[r2SCAN meta-GGA] triclinic PrTi6Sb7O24 (space group P1): calculated density = 5.50 g/cm^3, decomposition energy (negative if stable) = 54 meV atom⁻¹
[r2SCAN meta-GGA] orthorhombic Ti3AsN (space group Cmcm): calculated electronic band gap = 0.0 eV
[r2SCAN+U] rhombohedral Ni16AlSn15O48 (space group R3): formation enthalpy = -1.6 eV/atom
[r2SCAN+rVV10] Ba5Si8O21 (space group C2/c): total magnetic moment per atom = 0.0 Bohr magnetons per atom